Computed values

crystal  space group  system  theory  energy relative to the unstrained cell [meV/atom]  mean in-plane stress, positive in tension [GPa]
ZnAlBO4  I-4  +0.8% biaxial strain in the (001) plane  DFT-LDA  0.726  1.478
ordered Mg0.5Hg0.5S  R-3m  +1% biaxial (0001) strain at constant perpendicular cell length  DFT-LDA  1.019  0.845